DFT results

formula; system; theory; remark; result
gas-phase reaction Ti(C5Me5)(NEt2)3 → Ti(C5Me5)(NEt2)2 + NEt2; -; r2SCAN-D4//PBE0-D3(BJ); not checked against measurements; bond dissociation enthalpy at 298 K 240.1 kJ/mol
gas-phase reaction BCl2(OtBu) → BCl2 + OtBu; -; PBE0-D3(BJ); not checked against measurements; "bond dissociation enthalpy at 298 K 543.1 kJ/mol; reaction entropy at 298 K and 1 bar 189 J/(mol K)"
gas-phase reaction Mo(tBu)F5 → MoF5 + tBu; -; r2SCAN-D4//PBE0-D3(BJ); -; bond dissociation enthalpy at 298 K 109.2 kJ/mol
gas-phase reaction Zr(NMe2)3(Me-amd) → Zr(NMe2)3 + Me-amd; Me-amd: N,N'-dimethylacetamidinato; ωB97M-V//PBE0-D3(BJ); not checked against measurements; "bond dissociation enthalpy at 298 K 449.5 kJ/mol; Gibbs energy of reaction at 298 K and 1 bar 393 kJ/mol; Gibbs energy of reaction at 500 K and 1 bar 353 kJ/mol; Gibbs energy of reaction at 700 K and 1 bar 313 kJ/mol"
gas-phase reaction Ag(allyl) → Ag + allyl; -; ωB97M-V//PBE0-D3(BJ); not checked against measurements; "bond dissociation enthalpy at 298 K 124.0 kJ/mol; Gibbs energy of reaction at 298 K and 1 bar 92 kJ/mol; Gibbs energy of reaction at 500 K and 1 bar 69 kJ/mol; Gibbs energy of reaction at 700 K and 1 bar 46 kJ/mol"
gas-phase reaction Ge(GeH3)Cl3 → GeCl3 + GeH3; -; r2SCAN-D4//PBE0-D3(BJ); -; bond dissociation enthalpy at 298 K 260.7 kJ/mol
gas-phase reaction HfF4(NHMe2) → HfF4 + HNMe2; -; CCSD(T)//PBE0-D3(BJ); not checked against measurements; bond dissociation enthalpy at 298 K 119.1 kJ/mol
gas-phase reaction Cu(hfac)2(PH3) → Cu(hfac)2 + PH3; hfac: hexafluoroacetylacetonato; PBE0-D3(BJ); this method missed its lab check; "bond dissociation enthalpy at 298 K 28.0 kJ/mol; reaction entropy at 298 K and 1 bar 109 J/(mol K)"
the gas-phase reaction Cr(CO)5 → Cr(CO)4 + CO; -; ωB97M(2)//PBE0-D3(BJ); this method missed its lab check; bond dissociation enthalpy at 298 K 170.2 kJ/mol
the gas-phase reaction Ba(dmap)2 → Ba(dmap) + dmap; dmap: 1-dimethylamino-2-propoxo; CCSD(T)//PBE0-D3(BJ); not checked against measurements; bond dissociation enthalpy at 298 K 441.6 kJ/mol
gas-phase reaction SeH(iPr) → SeH + iPr; -; CCSD(T)//PBE0-D3(BJ); -; bond dissociation enthalpy at 298 K 259.6 kJ/mol
gas-phase reaction SeH(iBu) → SeH + iBu; -; CCSD(T)//PBE0-D3(BJ); -; bond dissociation enthalpy at 298 K 265.7 kJ/mol